Simulation summary

Crystal	Space group	Functional	Remark	Result
monoclinic BaSrCdTeO6	Cm, No. 8	DFT-HSE06	doubtful	hole mass (harmonic mean over directions) 2.002 m_e
rhombohedral CsScSeTe	R3m, No. 160	DFT-PBEsol	-	hole mass (harmonic mean over directions) 0.312 m_e; shear modulus (Hill average) 21.96 GPa; Young's modulus (Hill average) 54.98 GPa; elastic constant C11 63.58 GPa; elastic constant C12 18.81 GPa
cubic Na3AuO	Pm-3m, No. 221	PBEsol+D3(BJ)	-	hole mass (harmonic mean over directions) 0.562 m_e
Be3Zn3Te4Se2	P1	DFT-HSE06	-	hole mass (harmonic mean over directions) 0.316 m_e; shear modulus (Hill average) 33.32 GPa; Young's modulus (Hill average) 83.84 GPa; highest zone-centre vibration of the computed cell 483.1 cm⁻¹; energy of mixing from BeZnTe2 and BeZnSe2 in the R3m structure 17.31 meV/atom; Poisson's ratio (Hill average) 0.258
tetragonal FrRbK2OBr2	I4mm, No. 107	r2SCAN+D3(BJ)-ATM	doubtful	hole mass (harmonic mean over directions) 1.766 m_e
tetragonal CsK2OCl	P4/mbm, No. 127	DFT-r2SCAN	-	hole mass (harmonic mean over directions) 0.975 m_e; shear modulus (Hill average) 10.95 GPa; Young's modulus (Hill average) 27.75 GPa; elastic constant C11 36.41 GPa; elastic constant C12 11.85 GPa
monoclinic Cs2AuCuSe2	C2/m, No. 12	DFT (LDA)	doubtful	hole mass (harmonic mean over directions) 0.346 m_e
NaLi3Cl2I2	C2	DFT-r2SCAN	doubtful	hole mass (harmonic mean over directions) 4.844 m_e
In3Ga5P2As6	R3m	DFT-r2SCAN	-	hole mass (harmonic mean over directions) 0.114 m_e
orthorhombic Na2GeBr3Cl	Amm2, No. 38	DFT-r2SCAN	-	hole mass (harmonic mean over directions) 1.506 m_e; highest zone-centre vibration of the computed cell 201.8 cm⁻¹
monoclinic NiC2N2Se2	C2/m, No. 12	mBJ	-	hole mass (harmonic mean over directions) 0.814 m_e; largest spin moment on one atom 1.593 μB
triclinic NaAgIn2Se3Te	P1, No. 1	DFT-r2SCAN	-	hole mass (harmonic mean over directions) 0.366 m_e; highest zone-centre vibration of the computed cell 213.5 cm⁻¹